Simulation summary

HSE06 on r2SCAN+rVV10 geometries predicts that o-Hf0.5Zr0.5O2 (Pca2₁, polar) with 3.12% of O sites vacant and uncompensated (in-plane cell vectors of the polar phase's (001) plane scaled by -2% biaxial strain, own orientation of lowest energy, one special quasi-random Hf16Zr16O62 cell) (remark: not checked against measurements) has an energy difference from the polar Pca2_1 film, E − E_film(Pca2_1) of -24.3 meV per formula unit.

DFT (PBEsol) predicts that Be-doped monoclinic HfO2 (P21/c) with Be on 3.12% of cation sites and charge-compensating vacancies on 1.56% of O sites (in-plane cell vectors of the polar phase's (111) plane scaled by 0% biaxial strain, own orientation of lowest energy, one special quasi-random Hf31BeO63 cell) (remark: not checked against measurements; the monoclinic phase is strongly distorted) has an energy difference from the polar Pca2_1 film, E − E_film(Pca2_1) of 20.9 meV per formula unit.